First-principles data

Q: What does r²SCAN give for intermetallic ScNbCo₄ (F4̄3m)?
A: The elastic constant C11 is 237 GPa, the elastic constant C12 is 138 GPa and the elastic constant C44 is 85.1 GPa.